According to WC, SnSi7 in R3m has a computed ε(lowest unoccupied) − ε(highest occupied) of 0.000 eV.

At the PET-MAD-S 1.6 (machine-learned potential) level, LaCuSb2 in P4/nmm shows a ΔEf of -0.82 eV/atom.

At the DFT-PBE level, a 2D sheet of Ga2TeSe (remark: doubtful) shows an electron affinity (EA) of 4.35 eV.

At the DFT-r2SCAN level, Zn2Mg2SSe3 in P3m1 shows a unit cell dimension a of 4.053 Å and a unit-cell edge length c of 13.25 Å.

According to DFT-PBE, Nb6SiC2N3 in Amm2 has an average volume per atom of 12.2 Å³/atom.

At the PET-OMAD-S (machine-learned potential) level, the V2Nb3N5 (010) surface in Amm2 (7.1 Å thin film) shows a surface energy per unit area of 3.02 J/m².

At the MACE-MPA-0 (machine-learned potential) level, NbTa5N6 in P-62m shows a C44 of 91.78 GPa, a max. Γ phonon freq. (computed cell) of 501.5 cm^-1 and an energy of mixing ΔE_mix (reference states: TaN and NbN, both in space group P-62m) of -2.909 meV/atom.

According to DFT-PBEsol, the CrSi2 (110) surface in I4/mmm (6.5 Å thin film) (remark: doubtful) has a surface energy per unit area of 2.29 J/m².

According to DFT-r2SCAN, In2Sc3N5 in Immm (remark: doubtful) has a CBM effective mass of 0.51 mₑ.

According to DFT-r2SCAN, the (010) surface of monoclinic KO3Cl in P21/m (5.6 Å film) has an IP of 7.20 eV.

At the DFT-r2SCAN level, the AlInN2 (010) surface in Pna2_1 (10.0 Å thin film) shows an electron affinity (EA) of 4.02 eV.

At the DFT-PBEsol level, SiGeC2O8 in P1 (remark: doubtful) shows a harmonic mean of the directional hole effective masses of 4.450 mₑ.